Within PET-OMat-S (machine-learned potential), NiCoSi₂ in No. 26 (under biaxial strain of -2.4% in the (001) plane) is found to have a strain energy of 11.83 meV atom⁻¹ and an average of the two in-plane principal stresses (tension taken as positive) of -6.776 GPa.